Calculated properties

Compound	Symmetry	Case	Method	Energy change on hydrolysis to give NH3 [eV per H₂O]
Sc6ZrN7	R-3	anion: N	r2SCAN	-1.49